Computed values

Compound; Symmetry; Case; experiment; Theory; Remark; Result
SnAsSe₃; -; nanosheet, uniaxially strained in-plane by +4.8%, normal to a shortest lattice vector; -; DFT-r2SCAN; -; VBM depth below vacuum 5.34 eV
2H-SiC; P6₃mc; wurtzite starting geometry; band gap 3.3 eV (2H); DFT (LDA); -; theoretical E_g 2.20 eV
Sn₂GeSeTe₂; P3̄m1; (101̄0)-plane biaxial strain: -0.5%; -; DFT-PBE; -; "energy difference ΔE with respect to the unstrained lattice 0.466 meV atom⁻¹; average in-plane stress (tensile positive) -0.434 GPa"
LaZnSbS; P4/nmm; (100)-plane biaxial strain: -1.5%; -; DFT-r2SCAN; -; volume per atom 25.3 Å³/atom
Hf2TiS6; Immm; -; -; MACE-MPA-0 (machine-learned potential); doubtful: it relaxed to a cell whose proportions differ from the given one's by over 8%; E_f -1.16 eV atom⁻¹
fcc Ti; -; -; "Ti (P63/mmc): Young's modulus 107 GPa (>99% pure); Ti (α, P63/mmc): shear modulus 42 GPa (300 K)"; DFT-PBEsol; -; "DOS near E_F (about ±0.2 eV) 1.651 states/eV per atom; mean Fermi speed 3.550 10⁵ m/s; G_H 35.70 GPa; VRH Young's modulus 97.14 GPa; elastic modulus C11 136.9 GPa; elastic modulus C12 105.7 GPa"
Ge₂SnTiO₆; P4/mmm; -; -; revTPSS; -; volume per atom 12.3 Å³/atom
Hg₆ZnSeTe₆; R3m; (0001)-plane biaxial strain: -1%; -; DFT-PBE; -; "a-axis length 4.581 angstrom; unit-cell parameter c 79.92 angstrom; density 7.249 g/cm^3; nearest-neighbor distance averaged over all atoms 2.793 angstrom; shortest Te–neighbor distance in the first coordination shell 2.683 angstrom; distance from Te to its farthest first-shell neighbor 2.884 angstrom"
Al₈As₇P; Pmm2; -; -; DFT-PBE; -; harmonic mean of the directional hole effective masses 0.252 m₀
InGaSb₂; P3m1; -; -; BLYP+D3; without LO-TO splitting; maximum zone-center phonon frequency (no LO-TO splitting) 196 cm-1
ScInN₂; P3m1; -; -; DFT-r2SCAN; -; theoretical E_g 1.83 eV
TiSeS; Imma; -; -; DFT-PBEsol; -; theoretical E_g 0.00 eV
LaBiAl₂O₆; R32; (0001)-plane biaxial strain: +2%; -; MACE-MPA-0 (machine-learned potential); -; "energy difference ΔE with respect to the unstrained lattice 10.95 meV atom⁻¹; average in-plane stress (tensile positive) 7.598 GPa"
GaAlS₃; Cc; (001)-plane biaxial strain: -0.75%; -; DFT-r2SCAN; -; volume per atom 21.6 Å³/atom
TaMoS₂Se₂; P3m1; (0001)-plane biaxial strain: -2.25%; -; revTPSS; -; DOS near E_F (about ±0.2 eV) 0.442 states/eV per atom
alpha-Cr₂O₃; -; -; ordered moment 2.8 μB (corundum, for Cr, neutron diffraction); PBEsol+U; -; maximum spin magnetic moment on a single atom 2.658 μB
GaInAsSb; P3m1; -; -; PBE+D3; without LO-TO splitting; maximum zone-center phonon frequency (no LO-TO splitting) 235 cm-1
InGaSe₂; P6̄m2; (0001)-plane biaxial strain: +1.6%; -; GLLB-SC; -; harmonic mean of the directional hole effective masses 0.248 m₀
Ti₂ZrTa₂Si₅; R3m; -; -; PET-OMAD-S (machine-learned potential); -; volume per atom 16.7 Å³/atom
D022 TiAl₃; -; -; -; DFT-PBEsol; without LO-TO splitting; maximum zone-center phonon frequency (no LO-TO splitting) 349 cm-1
BiSbSe₂Te; R3m; -; -; DFT (LDA); -; volume per atom 27.8 Å³/atom
Mn₂FeTe₃; R32; -; -; DFT-r2SCAN; doubtful: it includes the strain energy of another functional's geometry; E_f -0.19 eV atom⁻¹
Sr₂SnTiO₆; I4/m; (100)-plane biaxial strain: -1%; -; GLLB-SC; -; theoretical E_g 5.45 eV
InScO3; R3c; -; -; DFT-PBEsol; -; harmonic mean of the directional hole effective masses 1.810 m₀